Calculated properties

crystal  space group  functional  remark  D(E) averaged from about 0.2 eV below to about 0.2 eV above E_F [states/eV per atom]
tetragonal CaMgNb2P4  P4/mmm  PBE  doubtful  0.357